First-principles data

optB88-vdW gives a neutral Sc vacancy in AgPd2Sc2 (space group P4/mbm, no. 127) (30-atom supercell, referenced to the pure elements) (remark: doubtful: it includes the strain energy of another functional's geometry) an energy of formation of 2.34 eV.
HSE06 predicts that a Fe-for-Ni substitution in BNi2Sc (space group P3212, no. 153) (substitution level 1/18) (remark: doubtful: it includes the strain energy of another functional's geometry) has a substitution energy of 2.28 eV.
LDA gives a neutral Hf vacancy in HfN2Sc (space group R-3m, no. 166) (28-atom supercell) a near-Fermi-level density of states (DOS, window half-width ≈ 0.4 eV) of 0.160 states/eV per atom.
PBEsol gives a neutral Hf-on-Ti antisite (site 1 of 4) in HfTi9Ge6 (space group P312) (32-atom cell) a near-Fermi-level density of states (DOS, window half-width ≈ 0.4 eV) of 0.727 states/eV per atom.